Simulation summary

| Compound | Case | Theory | Remark | Result |
|---|---|---|---|---|
| gas-phase reaction La(iBu)3 → LaH(iBu)2 + Me2C=CH2 | - | PBE0-D3(BJ) | not checked against measurements | ΔH(298 K) of reaction 115.9 kJ mol⁻¹; ΔS(298 K, 1 bar) for the reaction 190 J/(mol K) |
| decomposition of adsorbed SiFI to adsorbed SiI and adsorbed F on the silicon-terminated (10-11) face of hexagonal MoSi$_{2}$ | - | rev-vdW-DF2 | not checked against measurements; the surface itself rearranges | energy change of the surface reaction, each species adsorbed on its own -0.08 eV |
| amorphous indium gallium zinc oxide with an atomic ratio of In:Ga:Zn = 4:2:3 | O atom (bonded to 2 Ga and 1 Zn; to 1 In, 2 Ga and 1 Zn without the defect; 2.89 Å from the defect) at interstitial H (charge +1; as a hydroxyl; nearest metals Zn at 2.3 Å, In at 2.4 Å, Ga at 2.5 Å, Zn at 2.7 Å and In at 3.0 Å) | LAK on r2SCAN geometries | such values missed their lab check; a learned potential made the glass; includes a lasting rearrangement of the glass | ¹⁷O QCC (C_Q) 2.93 MHz |
| fluorine-passivated α-Al$_{2}$O$_{3}$(0001) with 15.3 fluorine atoms per nm² | ligand transfer F* + BCl3 → Cl* + BFCl2, which hands Cl to a top Al atom (originally bonded to 3 O and 3 F; already with 1 Cl in place of as many F), simulation cell with a 1.37 nm² cross-section parallel to the surface | r2SCAN+rVV10 | - | change in zero-point energy from the adsorbed state to the transition state -0.04 eV; ΔZPE of the transition state relative to the separated reactants -0.04 eV; zero-point correction to the adsorption energy before reaction 0 eV |
| Si$_{44}$N$_{62}$H$_{26}$ model of a-SiN:H with 20% hydrogen content | reaction Si-N + NH3 → Si-NH2 + H-N of one molecule with one Si-N bond, for one 1.78 Å bond between the attacked Si (bound to 1 H, 3 N) and the leaving N (bound to 3 Si, at 107° and 120° to the bond), selected for a low-energy transition state | rev-vdW-DF2 on r2SCAN+rVV10 geometries | the same calculation in r2SCAN+rVV10 missed its lab check on reaction energies; the glass is a bond-switching model | overall reaction energy from the free gas molecule and guest-free glass to the product (negative if downhill) -0.71 eV |
| clean Ru(0001) surface | reaction Et2S → C2H5S* + C2H5* (Et2S = diethyl sulfide), cell footprint 1.01 nm² | r2SCAN+rVV10 | this method missed its lab check on barriers; a lower path may exist | transition-state energy relative to the adsorbed state 0.83 eV; apparent barrier (transition state vs. separated reactants) -1.59 eV |
| bare Mo(110) | Mo(CO)6 adsorbed on a full inhibitor layer of butylamine (bound by BuNH2 → C4H10N* + ½ H2; 5.9 per nm²), less one molecule per cell,, 1.54 nm² cell, gas at 10 Pa | transition-state theory on r2SCAN+rVV10 | not checked against measurements; it binds more strongly between the inhibitors; its electronic state is in doubt; with estimated vibrations | log10 of the equilibrium site occupancy (fraction of sites) by the intact molecule at 250 °C, neglecting reactions -8.2 |
| gas-phase dissociation HfCpMe2⁻ → HfMe2 + Cp⁻ | - | ωB97M-V//ωB97X-D3(BJ) | not checked against measurements; the spin-orbit correction may lower a closed shell slightly too much | 0 K dissociation energy 2.90 eV |